Computed values

* EuZnAlP2 [P2/m]: DFT (PBEsol) highest spin magnetic moment among all atomic sites 6.719 μ_B